## gallium aluminum nitride (Ga$_{5}$AlN$_{6}$) (space group Cm)
LDA results
harmonic mean of the directional hole effective masses: 0.423 m0

## Al$_{4}$PAs$_{3}$ (space group Pc)
GFN1-xTB (tight binding) results
mean atomic volume: 22 Å3/atom